Calculated properties

Task: estimate the DFT-r2SCAN result for cubic Cs<sub>2</sub>B<sub>12</sub>H<sub>12</sub> (Fm-3, no. 202).
Answer: net magnetic moment 0.00 μB/atom

Task: estimate the r²SCAN+U result for tetragonal Ba<sub>2</sub>GdCu<sub>3</sub>O<sub>6</sub> (P4/mmm, no. 123).
Answer: net magnetic moment 0.00 μB/atom

Q: What does DFT-r2SCAN give for HgNb2O6 (C2/m)?
A: The net magnetic moment is 0.00 μB/atom.

Task: estimate the r²SCAN+rVV10 result for tetragonal LiAlGeS<sub>4</sub> (I-4, no. 82).
Answer: net magnetic moment 0.00 μB/atom